Crystal; Symmetry; Case; Functional; ΔE vs. the undeformed cell [meV per atom]; Average in-plane stress (σxx + σyy)/2 (tensile > 0) [GPa]
GeSi2; I-4m2; -2% biaxial strain in the (001) plane; SCAN; 9.500; -3.710